When monoclinic SnTeS4 [P2/m] is calculated with r2SCAN+D3(BJ), the calculated lowest direct bandgap is 1.313 eV.
When B11 TiAu is calculated with PET-OMAD-S (machine-learned potential), the bulk elastic modulus is 150 GPa.
When Cu2In2S3O [Cm] is calculated with HSE, the enthalpy of formation is -0.62 eV atom⁻¹.
We ran r2SCAN0 on half-Heusler HfIrAs and found that its calculated VBM–CBM gap is 1.13 eV.
We ran GGA-PBEsol on Ni3ZnSi2 [P6/mmm] and found that its wavenumber of the lowest-lying optical phonon at the Brillouin zone centre (negative if imaginary) is 72.23 cm-1, its phonon-limited basal-plane resistivity at room temperature is 38.20 μΩ·cm, its c-axis electron-phonon resistivity at room temperature is 6.774 μΩ·cm, its e-ph coupling constant is 0.299 and its mean free path of electrons at room temperature is 7.311 nm.
When hexagonal NaAgLiSb [P63mc] (under biaxial strain of +1% in the (0001) plane) is calculated with r²SCAN, the energy relative to the unstrained structure is 1.193 meV per atom and the direction-averaged in-plane stress σ_ip (positive for tension) is 0.851 GPa.
When Sc2LaNi [P4mm] is calculated with DFT-LDA, the enthalpy of formation is -0.11 eV atom⁻¹.
When MnCo2Sn [Fm-3m] (+1.5% uniaxial strain along [110]) is calculated with DFT-LDA, the electronic density of states near the Fermi level (within about 0.2 eV) is 0.354 states/eV per atom, the ⟨v_F⟩ is 5.003 10⁵ m/s, the spin polarisation in the vicinity of the Fermi level is 76.25 % and the largest single-site spin moment (m_max) is 3.086 μB. In experiments on unstrained MnCo2Sn (L2_1, Fm-3m), the ordered moment is 3.6 μB (for Mn).